Q: What does r²SCAN+D3(BJ) give for ordered SnTe$_{0.25}$S$_{1.75}$ in P3m1, #156?
A: The E$_{form}$ is -0.5 eV per atom.

Task: estimate the r2SCAN meta-GGA result for AgBrCl in Cm, #8 (remark: doubtful: it includes the strain energy of another functional's geometry).
Answer: E$_{form}$ -0.5 eV per atom

Task: estimate the DFT (PBEsol) result for ordered Ge$_{0.75}$Si$_{0.25}$O$_2$ in P2/m, #10.
Answer: E$_{form}$ -2.0 eV per atom

Q: What does DFT (PBEsol) give for F1 Mo1 O4 P1 in C2/c?
A: The E$_{form}$ is -2.1 eV per atom.

Task: estimate the PET-OMat-S+D3(BJ) (machine-learned potential) result for Ti$_2$Sn$_3$S$_4$Se$_6$ in Cm, #8.
Answer: E$_{form}$ -0.7 eV per atom

Task: estimate the r2SCAN meta-GGA result for a freestanding sheet of TaMoS$_3$Se in Cm, #8 (1 layer thick) (remark: doubtful: it includes the strain energy of another functional's geometry).
Answer: E$_{form}$ -1.0 eV per atom

Q: What does DFT (PBEsol) give for ordered La$_3$As$_{1.5}$Sb$_{0.5}$Bi in C2/m, #12?
A: The E$_{form}$ is -1.3 eV per atom.

Q: What does SevenNet-0 (machine-learned potential) give for Ti$_7$AlO$_{12}$ in P1, #1?
A: The E$_{form}$ is -2.9 eV per atom.